Calculated properties

* mercuric telluride in P6$_{4}$22: MACE-MPA-0 (machine-learned potential) wavenumber of the lowest-lying optical phonon at the Brillouin zone centre (negative if imaginary) -33.12 cm-1
* CuPt-ordered Ga$_{2}$PAs in R3m, +2.25% biaxial (0001) strain at constant perpendicular cell length: GLLB-SC hole effective mass m$_{h}$* harmonically averaged over directions 0.126 m₀